Relaxed structures from a DFT study of B on Si's site next to a vacancy of Si in SiGe (F-43m)

They can include metastable forms and reference structures, such as a clean host or a free molecule. Learned potentials proposed many of the starting structures, and made any amorphous part.

A periodic cell (BGe108Si106, charge -3), relaxed in HSE06:
215
Lattice="-0.0001 0 -16.6403 16.6402 0 0.0001 0 -16.6402 0" pbc="T T T"
Si 4.242 -6.871 -15.361
Si 6.871 -4.242 -15.362
Si 1.46 -4.136 -15.402
Si 4.136 -1.461 -15.403
Si 1.385 -15.317 -15.321
Si 6.927 -15.253 -15.257
Si 12.495 -15.266 -15.261
Si 4.159 -12.483 -15.258
Si 9.71 -12.484 -15.254
Si 15.266 -12.495 -15.261
Si 1.4 -9.7 -15.265
Si 6.938 -9.706 -15.252
Si 12.484 -9.71 -15.254
Si 9.706 -6.938 -15.252
Si 15.253 -6.927 -15.256
Si 12.483 -4.159 -15.258
Si 9.7 -1.4 -15.265
Si 15.317 -1.385 -15.321
Ge 2.808 -5.537 -13.959
Ge 5.537 -2.808 -13.959
Ge 0.019 -13.907 -13.903
Ge 5.548 -13.865 -13.865
Ge 11.101 -13.878 -13.873
Ge 2.775 -11.093 -13.869
Ge 8.319 -11.097 -13.863
Ge 13.879 -11.101 -13.873
Ge 0.007 -8.317 -13.876
Ge 5.53 -8.298 -13.903
Ge 11.097 -8.319 -13.863
Ge 8.298 -5.53 -13.903
Ge 13.865 -5.548 -13.865
Ge 0.044 -2.796 -13.938
Ge 11.093 -2.775 -13.869
Ge 2.796 -0.044 -13.938
Ge 8.317 -0.007 -13.876
Ge 13.908 -0.019 -13.903
Si 4.159 -15.282 -12.509
Si 9.706 -15.263 -12.484
Si 15.265 -15.265 -12.495
Si 1.392 -12.502 -12.499
Si 6.932 -12.48 -12.47
Si 12.484 -12.484 -12.485
Si 4.168 -9.696 -12.493
Si 9.704 -9.704 -12.475
Si 15.263 -9.706 -12.484
Si 1.411 -6.905 -12.528
Si 6.93 -6.93 -12.502
Si 12.48 -6.932 -12.47
Si 4.16 -4.16 -12.524
Si 9.696 -4.168 -12.493
Si 15.282 -4.159 -12.509
Si 1.404 -1.404 -12.521
Si 6.905 -1.411 -12.528
Si 12.502 -1.392 -12.499
Ge 2.78 -13.884 -11.104
Ge 8.32 -13.876 -11.089
Ge 13.875 -13.875 -11.102
Ge 0.01 -11.101 -11.101
Ge 5.543 -11.084 -11.087
Ge 11.095 -11.095 -11.094
Ge 2.778 -8.303 -11.112
Ge 8.309 -8.309 -11.094
Ge 13.877 -8.32 -11.089
Ge 0.019 -5.545 -11.109
Ge 5.541 -5.541 -11.112
Ge 11.084 -5.543 -11.087
Ge 2.782 -2.782 -11.112
Ge 8.303 -2.777 -11.112
Ge 13.884 -2.779 -11.104
Ge 0.017 -0.017 -11.115
Ge 5.545 -0.019 -11.109
Ge 11.101 -0.01 -11.101
Si 1.394 -15.269 -9.711
Si 6.926 -15.269 -9.708
Si 12.483 -15.258 -9.711
Si 4.158 -12.48 -9.703
Si 9.705 -12.48 -9.704
Si 15.258 -12.482 -9.711
Si 1.393 -9.696 -9.711
Si 6.924 -9.691 -9.694
Si 12.481 -9.704 -9.704
Si 4.157 -6.92 -9.705
Si 9.691 -6.924 -9.694
Si 15.269 -6.926 -9.707
Si 1.397 -4.158 -9.707
Si 6.92 -4.157 -9.705
Si 12.481 -4.158 -9.703
Si 4.159 -1.396 -9.707
Si 9.696 -1.393 -9.711
Si 15.27 -1.394 -9.711
Ge 0.005 -13.873 -8.326
Ge 5.54 -13.877 -8.316
Ge 11.093 -13.87 -8.319
Ge 2.777 -11.079 -8.304
Ge 8.315 -11.088 -8.317
Ge 13.871 -11.092 -8.319
Ge 0.016 -8.303 -8.304
Ge 5.539 -8.299 -8.296
Ge 11.088 -8.315 -8.317
Ge 2.78 -5.536 -8.3
Ge 8.299 -5.539 -8.296
Ge 13.877 -5.54 -8.316
Ge 0.014 -2.773 -8.308
Ge 5.536 -2.779 -8.3
Ge 11.08 -2.776 -8.304
Ge 2.773 -0.013 -8.308
Ge 8.304 -0.016 -8.304
Ge 13.873 -0.005 -8.326
Si 4.162 -15.267 -6.916
Si 9.7 -15.258 -6.932
Si 15.258 -15.258 -6.934
Si 1.391 -12.489 -6.926
Si 6.926 -12.478 -6.933
Si 12.479 -12.479 -6.93
Si 4.147 -9.671 -6.895
Si 9.698 -9.697 -6.925
Si 15.258 -9.7 -6.932
Si 1.392 -6.908 -6.892
Si 6.902 -6.902 -6.882
Si 12.478 -6.925 -6.933
Si 4.152 -4.152 -6.889
Si 15.267 -4.162 -6.916
Si 9.671 -4.147 -6.895
Si 1.403 -1.403 -6.898
Si 6.908 -1.392 -6.892
Si 12.49 -1.39 -6.926
Ge 2.768 -13.889 -5.528
Ge 8.31 -13.869 -5.543
Ge 13.868 -13.868 -5.547
Ge 0.007 -11.09 -5.546
Ge 5.542 -11.086 -5.539
Ge 11.088 -11.088 -5.542
Ge 2.792 -8.253 -5.467
Ge 8.31 -8.309 -5.532
Ge 13.869 -8.31 -5.543
Ge 0.029 -5.499 -5.488
Ge 5.52 -5.519 -5.456
Ge 11.086 -5.541 -5.54
Ge 2.778 -2.778 -5.473
Ge 8.254 -2.792 -5.468
Ge 13.889 -2.767 -5.528
Ge -0.001 0.001 -5.538
Ge 5.5 -0.028 -5.488
Ge 11.09 -0.006 -5.546
Si 6.925 -15.262 -4.157
Si 12.478 -15.256 -4.159
Si 4.155 -12.484 -4.157
Si 9.698 -12.477 -4.156
Si 15.257 -12.478 -4.159
Si 1.387 -9.696 -4.153
Si 12.477 -9.697 -4.156
Si 15.263 -6.924 -4.157
Si 12.484 -4.155 -4.157
Si 9.697 -1.386 -4.153
Si 1.399 -15.292 -4.124
Si 6.911 -9.687 -4.143
Si 9.687 -6.911 -4.143
Si 15.292 -1.399 -4.124
Si 4.096 -6.808 -3.999
Si 1.427 -4.158 -4.034
Si 6.809 -4.095 -4
Si 4.159 -1.426 -4.034
Ge 8.322 -16.634 -2.763
Ge 0.001 -13.876 -2.781
Ge 5.516 -13.897 -2.768
Ge 11.095 -13.864 -2.772
Ge 2.776 -11.089 -2.768
Ge 8.305 -11.09 -2.769
Ge 13.864 -11.095 -2.772
Ge 11.091 -8.305 -2.769
Ge 16.635 -8.321 -2.763
Ge 13.897 -5.516 -2.768
Ge 11.089 -2.775 -2.768
Ge 13.877 0 -2.781
Ge 5.547 -8.277 -2.748
Ge 8.277 -5.546 -2.749
Ge 0.138 -2.628 -2.666
Ge 2.628 -0.138 -2.666
Ge 2.876 -5.308 -2.443
Ge 5.309 -2.876 -2.444
B 1.37 -1.37 -1.456
Si 4.109 -15.312 -1.407
Si 9.712 -15.25 -1.387
Si 15.31 -15.31 -1.384
Si 1.391 -12.489 -1.39
Si 6.913 -12.494 -1.388
Si 12.505 -12.504 -1.386
Si 4.157 -9.688 -1.384
Si 9.717 -9.717 -1.381
Si 15.251 -9.712 -1.387
Si 1.397 -6.915 -1.426
Si 12.494 -6.913 -1.388
Si 9.689 -4.157 -1.384
Si 15.312 -4.109 -1.407
Si 6.916 -1.397 -1.427
Si 12.49 -1.39 -1.39
Si 6.909 -6.909 -1.311
Ge 5.36 -5.361 -0.289
Ge 2.633 -2.635 -0.329
Ge 0.16 -0.16 -0.164
Ge 5.564 -16.637 -0.021
Ge 2.782 -13.882 -0.007
Ge 8.318 -13.867 -0.001
Ge 13.906 -13.906 -0.012
Ge 0.008 -11.095 -0.003
Ge 5.542 -11.088 -0.002
Ge 11.111 -11.111 -0.003
Ge 2.771 -8.29 -0.001
Ge 8.328 -8.328 -0.004
Ge 13.867 -8.318 -0.001
Ge 16.637 -5.563 -0.02
Ge 11.089 -5.542 -0.002
Ge 8.29 -2.771 -0.002
Ge 13.882 -2.782 -0.007
Ge 11.095 -0.008 -0.003

A periodic cell (BGe108Si106, charge -2, net moment 1 μB), relaxed in HSE06:
215
Lattice="-0.0001 0 -16.6403 16.6402 0 0.0001 0 -16.6402 0" pbc="T T T"
Ge 2.787 -8.296 -16.632
Ge 8.295 -2.788 -16.632
Si 1.376 -15.306 -15.31
Si 6.924 -15.259 -15.259
Si 12.486 -15.26 -15.26
Si 4.157 -12.482 -15.259
Si 9.706 -12.483 -15.256
Si 15.26 -12.487 -15.26
Si 1.397 -9.698 -15.262
Si 6.934 -9.701 -15.255
Si 12.483 -9.706 -15.256
Si 4.226 -6.862 -15.344
Si 9.701 -6.934 -15.256
Si 15.259 -6.924 -15.259
Si 6.86 -4.227 -15.345
Si 12.482 -4.157 -15.259
Si 1.429 -4.111 -15.348
Si 4.111 -1.427 -15.347
Si 9.697 -1.397 -15.262
Si 15.306 -1.376 -15.31
Ge 0.011 -13.897 -13.898
Ge 5.544 -13.867 -13.869
Ge 11.095 -13.873 -13.871
Ge 2.775 -11.091 -13.871
Ge 8.317 -11.094 -13.868
Ge 13.873 -11.095 -13.871
Ge 0.006 -8.313 -13.875
Ge 5.533 -8.292 -13.901
Ge 11.094 -8.317 -13.868
Ge 2.796 -5.525 -13.942
Ge 8.292 -5.533 -13.902
Ge 13.867 -5.544 -13.869
Ge 0.015 -2.781 -13.904
Ge 5.525 -2.796 -13.942
Ge 11.091 -2.775 -13.871
Ge 2.78 -0.015 -13.903
Ge 8.313 -0.006 -13.875
Ge 13.897 -0.011 -13.898
Si 4.155 -15.264 -12.493
Si 9.702 -15.26 -12.484
Si 15.258 -15.258 -12.492
Si 1.387 -12.494 -12.498
Si 6.93 -12.481 -12.478
Si 12.481 -12.481 -12.484
Si 4.165 -9.693 -12.496
Si 9.705 -9.705 -12.481
Si 15.26 -9.702 -12.484
Si 1.405 -6.904 -12.521
Si 6.931 -6.931 -12.497
Si 12.481 -6.931 -12.479
Si 4.156 -4.156 -12.511
Si 9.693 -4.165 -12.496
Si 15.264 -4.155 -12.493
Si 1.392 -1.392 -12.505
Si 6.904 -1.405 -12.521
Si 12.494 -1.388 -12.498
Ge 2.774 -13.871 -11.098
Ge 8.317 -13.873 -11.092
Ge 13.871 -13.871 -11.099
Ge 0.006 -11.096 -11.1
Ge 5.542 -11.087 -11.096
Ge 11.093 -11.094 -11.095
Ge 2.774 -8.304 -11.112
Ge 8.314 -8.314 -11.098
Ge 13.873 -8.317 -11.092
Ge 0.011 -5.542 -11.107
Ge 5.541 -5.541 -11.11
Ge 11.087 -5.542 -11.096
Ge 2.775 -2.776 -11.107
Ge 8.304 -2.774 -11.112
Ge 13.871 -2.774 -11.098
Ge 0.006 -0.007 -11.105
Ge 5.542 -0.012 -11.107
Ge 11.096 -0.006 -11.1
Si 1.388 -15.259 -9.708
Si 6.925 -15.266 -9.708
Si 12.48 -15.257 -9.709
Si 4.158 -12.479 -9.703
Si 9.704 -12.482 -9.707
Si 15.256 -12.48 -9.709
Si 1.392 -9.696 -9.71
Si 6.929 -9.702 -9.705
Si 12.482 -9.705 -9.707
Si 4.158 -6.925 -9.71
Si 9.702 -6.93 -9.705
Si 15.265 -6.926 -9.708
Si 1.391 -4.156 -9.709
Si 6.925 -4.158 -9.71
Si 12.479 -4.158 -9.703
Si 4.156 -1.391 -9.709
Si 9.696 -1.392 -9.71
Si 15.259 -1.388 -9.708
Ge 0.001 -13.868 -8.32
Ge 5.539 -13.878 -8.315
Ge 11.091 -13.87 -8.319
Ge 2.773 -11.087 -8.309
Ge 8.317 -11.094 -8.319
Ge 13.87 -11.091 -8.319
Ge 0.011 -8.304 -8.307
Ge 5.543 -8.312 -8.315
Ge 11.093 -8.317 -8.319
Ge 2.777 -5.539 -8.312
Ge 8.312 -5.543 -8.315
Ge 13.878 -5.54 -8.315
Ge 0.006 -2.771 -8.314
Ge 5.539 -2.777 -8.312
Ge 11.087 -2.773 -8.309
Ge 2.771 -0.006 -8.314
Ge 8.304 -0.012 -8.307
Ge 13.868 -0.001 -8.319
Si 4.155 -15.267 -6.915
Si 9.7 -15.259 -6.931
Si 15.255 -15.255 -6.93
Si 1.39 -12.489 -6.921
Si 6.928 -12.484 -6.932
Si 12.479 -12.48 -6.931
Si 4.156 -9.69 -6.915
Si 9.704 -9.704 -6.93
Si 15.259 -9.7 -6.931
Si 1.393 -6.908 -6.902
Si 6.924 -6.924 -6.919
Si 12.484 -6.928 -6.932
Si 4.156 -4.156 -6.912
Si 9.689 -4.156 -6.915
Si 15.267 -4.156 -6.915
Si 1.389 -1.389 -6.915
Si 6.908 -1.393 -6.901
Si 12.489 -1.39 -6.92
Ge 16.637 -16.637 -5.535
Ge 2.765 -13.891 -5.522
Ge 8.31 -13.875 -5.54
Ge 13.866 -13.866 -5.544
Ge 0.004 -11.088 -5.542
Ge 5.544 -11.093 -5.542
Ge 11.092 -11.092 -5.542
Ge 2.785 -8.286 -5.508
Ge 8.318 -8.318 -5.541
Ge 13.875 -8.31 -5.54
Ge 0.029 -5.505 -5.491
Ge 5.541 -5.542 -5.518
Ge 11.093 -5.544 -5.542
Ge 2.772 -2.772 -5.515
Ge 8.285 -2.785 -5.507
Ge 13.891 -2.765 -5.522
Ge 5.505 -0.028 -5.491
Ge 11.088 -0.005 -5.542
Si 6.919 -15.266 -4.151
Si 12.479 -15.258 -4.157
Si 4.155 -12.486 -4.157
Si 9.701 -12.483 -4.156
Si 15.257 -12.479 -4.157
Si 1.392 -9.697 -4.151
Si 6.925 -9.701 -4.153
Si 12.483 -9.701 -4.156
Si 9.701 -6.925 -4.153
Si 15.266 -6.919 -4.151
Si 12.485 -4.155 -4.157
Si 9.696 -1.392 -4.151
Si 1.396 -15.295 -4.117
Si 4.15 -6.879 -4.087
Si 6.877 -4.15 -4.087
Si 1.412 -4.111 -4.06
Si 4.111 -1.411 -4.061
Si 15.295 -1.397 -4.117
Ge 13.876 -16.638 -2.776
Ge 5.513 -13.897 -2.765
Ge 11.09 -13.872 -2.771
Ge 16.637 -13.876 -2.776
Ge 2.776 -11.092 -2.767
Ge 8.311 -11.098 -2.77
Ge 13.872 -11.09 -2.771
Ge 0.02 -8.297 -2.763
Ge 5.563 -8.3 -2.757
Ge 11.098 -8.311 -2.77
Ge 8.299 -5.563 -2.757
Ge 13.897 -5.513 -2.765
Ge 11.092 -2.776 -2.767
Ge 8.297 -0.02 -2.763
Ge 2.87 -5.414 -2.634
Ge 5.413 -2.869 -2.633
Ge 0.138 -2.615 -2.639
Ge 2.614 -0.137 -2.639
Si 4.104 -15.308 -1.403
Si 9.697 -15.264 -1.386
Si 15.294 -15.294 -1.377
Si 1.388 -12.489 -1.388
Si 6.913 -12.495 -1.389
Si 12.495 -12.495 -1.385
Si 4.16 -9.693 -1.388
Si 9.71 -9.71 -1.384
Si 15.264 -9.697 -1.386
Si 1.424 -6.894 -1.387
Si 12.495 -6.913 -1.389
Si 9.693 -4.16 -1.387
Si 15.308 -4.104 -1.403
B 1.35 -1.35 -1.419
Si 6.893 -1.423 -1.387
Si 12.489 -1.388 -1.388
Si 6.899 -6.899 -1.33
Ge 5.36 -5.362 -0.267
Ge 2.571 -2.57 -0.205
Ge 0.136 -0.136 -0.149
Ge 2.776 -13.88 -0.001
Ge 8.314 -13.87 -0.001
Ge 13.892 -13.892 -0.008
Ge 0.008 -11.092 -0.002
Ge 5.543 -11.089 -0.002
Ge 11.102 -11.102 -0.004
Ge 8.317 -8.317 -0.008
Ge 13.87 -8.314 -0.001
Ge 0.002 -5.536 -0.007
Ge 11.089 -5.543 -0.002
Ge 13.88 -2.776 -0.001
Ge 5.536 -0.002 -0.007
Ge 11.092 -0.008 -0.002

A periodic cell (BGe108Si106, charge +1), relaxed in HSE06:
215
Lattice="-0.0001 0 -16.6403 16.6402 0 0.0001 0 -16.6402 0" pbc="T T T"
Ge 5.527 -16.636 -16.621
Ge 2.779 -13.875 -16.635
Ge 8.31 -13.871 -16.637
Ge 5.541 -11.104 -16.63
Ge 2.775 -8.308 -16.627
Ge 8.319 -8.322 -16.638
Ge 13.87 -8.313 -16.638
Ge 0 -5.513 -16.61
Ge 5.547 -5.544 -16.637
Ge 11.096 -5.544 -16.638
Ge 8.318 -2.773 -16.635
Ge 13.87 -2.775 -16.637
Ge 11.078 -0.001 -16.637
Si 1.348 -15.262 -15.251
Si 12.462 -15.241 -15.264
Si 9.698 -12.478 -15.253
Si 15.244 -12.469 -15.263
Si 1.388 -9.704 -15.251
Si 12.48 -9.701 -15.253
Si 9.708 -6.932 -15.251
Si 6.935 -4.162 -15.252
Si 6.925 -15.265 -15.239
Si 4.152 -12.501 -15.231
Si 6.926 -9.707 -15.25
Si 4.158 -6.911 -15.236
Si 15.262 -6.922 -15.245
Si 1.404 -4.098 -15.202
Si 12.484 -4.15 -15.246
Si 4.132 -1.422 -15.225
Si 9.69 -1.384 -15.238
Si 15.259 -1.351 -15.248
Ge 13.84 -16.631 -13.882
Ge 11.082 -13.865 -13.866
Ge 16.632 -13.847 -13.875
Ge 2.772 -11.093 -13.862
Ge 8.304 -11.104 -13.864
Ge 13.866 -11.087 -13.866
Ge 0.005 -8.315 -13.862
Ge 5.542 -8.317 -13.863
Ge 11.102 -8.311 -13.865
Ge 8.322 -5.546 -13.865
Ge 13.898 -5.513 -13.867
Ge 5.568 -2.768 -13.851
Ge 11.087 -2.771 -13.864
Ge 2.729 -0.008 -13.869
Ge 5.511 -13.925 -13.845
Ge 2.772 -5.516 -13.831
Ge 0.051 -2.638 -13.816
Ge 8.295 -0.007 -13.836
Si 9.698 -15.254 -12.478
Si 15.256 -15.262 -12.519
Si 1.387 -12.482 -12.48
Si 6.913 -12.506 -12.472
Si 12.484 -12.486 -12.488
Si 4.161 -9.709 -12.477
Si 9.708 -9.712 -12.479
Si 15.257 -9.704 -12.478
Si 1.394 -6.931 -12.473
Si 6.938 -6.938 -12.484
Si 12.498 -6.915 -12.474
Si 9.705 -4.16 -12.477
Si 4.177 -4.125 -12.451
Si 15.306 -4.098 -12.463
Si 12.475 -1.384 -12.481
Si 4.135 -15.347 -12.392
Si 6.896 -1.374 -12.424
Ge 2.773 -13.87 -11.094
Ge 8.291 -13.897 -11.087
Ge 13.872 -13.875 -11.088
Ge 0.005 -11.093 -11.095
Ge 5.543 -11.101 -11.091
Ge 11.093 -11.105 -11.09
Ge 2.778 -8.322 -11.089
Ge 8.321 -8.324 -11.089
Ge 13.88 -8.308 -11.092
Ge 5.568 -5.551 -11.071
Ge 0.036 -5.516 -11.095
Ge 11.091 -5.547 -11.093
Ge 8.315 -2.778 -11.093
Ge 13.854 -2.777 -11.093
Ge 11.084 -0.004 -11.094
Ge 16.638 -0.007 -11.138
Ge 5.423 -0.154 -10.938
Ge 3.136 -2.792 -10.731
Si 1.475 -15.346 -9.732
Si 6.889 -15.297 -9.715
Si 12.48 -15.263 -9.714
Si 4.166 -12.49 -9.701
Si 9.693 -12.497 -9.712
Si 15.276 -12.501 -9.714
Si 1.39 -9.709 -9.706
Si 6.934 -9.714 -9.707
Si 12.486 -9.707 -9.71
Si 4.164 -6.935 -9.703
Si 9.697 -6.925 -9.705
Si 15.272 -6.911 -9.708
Si 12.474 -4.165 -9.702
Si 1.416 -4.125 -9.69
Si 6.904 -4.119 -9.691
Si 9.698 -1.388 -9.706
Si 15.283 -1.422 -9.735
B 4.184 -1.348 -9.683
Ge 0.022 -13.925 -8.356
Ge 5.422 -2.665 -8.445
Ge 2.929 -0.154 -8.444
Ge 13.886 -16.636 -8.34
Ge 5.55 -13.881 -8.317
Ge 11.091 -13.872 -8.323
Ge 2.776 -11.101 -8.324
Ge 8.321 -11.1 -8.319
Ge 13.877 -11.104 -8.326
Ge 0.004 -8.317 -8.325
Ge 5.551 -8.326 -8.316
Ge 11.092 -8.318 -8.321
Ge 2.796 -5.551 -8.299
Ge 8.303 -5.528 -8.319
Ge 13.87 -5.544 -8.32
Ge 0.016 -2.768 -8.299
Ge 11.089 -2.773 -8.323
Ge 8.309 0.001 -8.324
Si 4.152 -15.297 -6.978
Si 1.395 -12.506 -6.954
Si 4.176 -4.119 -6.963
Si 1.443 -1.374 -6.971
Si 6.89 -1.387 -6.977
Si 9.702 -15.259 -6.939
Si 15.269 -15.265 -6.942
Si 6.932 -12.487 -6.935
Si 12.482 -12.484 -6.94
Si 4.16 -9.714 -6.933
Si 9.707 -9.709 -6.935
Si 15.257 -9.707 -6.941
Si 1.383 -6.938 -6.929
Si 6.934 -6.931 -6.933
Si 12.482 -6.933 -6.934
Si 9.704 -4.159 -6.933
Si 15.255 -4.162 -6.932
Si 12.491 -1.395 -6.947
Ge 2.78 -13.897 -5.576
Ge 13.871 -13.871 -5.557
Ge 0.003 -11.104 -5.563
Ge 5.548 -5.528 -5.564
Ge 2.774 -2.778 -5.552
Ge 8.291 -2.773 -5.576
Ge 0.031 -0.007 -5.572
Ge 5.543 0.001 -5.558
Ge 11.095 -0.001 -5.559
Ge 8.32 -13.87 -5.547
Ge 5.548 -11.1 -5.546
Ge 11.095 -11.096 -5.549
Ge 2.778 -8.324 -5.546
Ge 8.32 -8.321 -5.546
Ge 13.869 -8.322 -5.548
Ge 0.002 -5.546 -5.545
Ge 11.095 -5.545 -5.546
Ge 13.872 -2.773 -5.549
Si 1.389 -15.254 -4.169
Si 6.928 -15.259 -4.165
Si 12.479 -15.256 -4.169
Si 4.155 -12.497 -4.174
Si 9.705 -12.482 -4.162
Si 15.254 -12.478 -4.169
Si 1.388 -9.712 -4.159
Si 6.932 -9.709 -4.159
Si 12.481 -9.706 -4.162
Si 4.162 -6.925 -4.17
Si 9.708 -6.933 -4.159
Si 15.256 -6.932 -4.159
Si 1.39 -4.16 -4.162
Si 6.934 -4.159 -4.163
Si 12.482 -4.156 -4.16
Si 4.161 -1.388 -4.169
Si 9.69 -1.389 -4.177
Si 15.269 -1.384 -4.177
Ge 0.001 -13.865 -2.785
Ge 5.544 -13.872 -2.775
Ge 11.091 -13.869 -2.776
Ge 2.777 -11.105 -2.774
Ge 8.318 -11.096 -2.772
Ge 13.867 -11.091 -2.777
Ge 0.002 -8.311 -2.765
Ge 5.546 -8.318 -2.775
Ge 11.094 -8.32 -2.773
Ge 2.774 -5.547 -2.776
Ge 8.32 -5.545 -2.772
Ge 13.87 -5.544 -2.771
Ge 0.003 -2.771 -2.78
Ge 5.544 -2.773 -2.778
Ge 11.088 -2.772 -2.779
Ge 2.773 -0.004 -2.783
Ge 8.308 -0.001 -2.772
Ge 13.87 -0.001 -2.788
Si 4.153 -15.263 -1.387
Si 9.698 -15.256 -1.388
Si 15.243 -15.241 -1.405
Si 1.379 -12.486 -1.383
Si 6.927 -12.484 -1.385
Si 12.476 -12.476 -1.391
Si 4.157 -9.707 -1.381
Si 9.705 -9.706 -1.386
Si 15.255 -9.701 -1.387
Si 1.393 -6.915 -1.369
Si 6.933 -6.933 -1.384
Si 12.482 -6.93 -1.385
Si 4.165 -4.165 -1.393
Si 9.707 -4.156 -1.385
Si 15.261 -4.15 -1.383
Si 1.386 -1.384 -1.392
Si 6.92 -1.395 -1.376
Si 12.479 -1.377 -1.388
Ge 16.625 -16.631 -0.027
Ge 13.86 -13.862 -0.006
Ge 0.001 -11.087 -0.001
Ge 11.09 -11.091 0
Ge 2.774 -2.777 -0.013
